First-principles data

Rb3CaCu2F9 in P-3m1 | r²SCAN | V/N: 14.7 A^3/atom